First-principles data

DD-PBE0 on HSE06 geometries gives the As_{N}–Be_{Ga} complex in alpha-gallium nitride (charge 0, spin 1/2, about Cs symmetry, nucleus: Ga with 3 N at 1.92 to 1.94 Å and 1 As at 2.30 Å, 2.3 Å from the atom with the most spin, mean of 2 alike) a CQ(⁶⁹Ga) of 9.99 MHz and a Voronoi spin population of the atom of 0.018 electrons.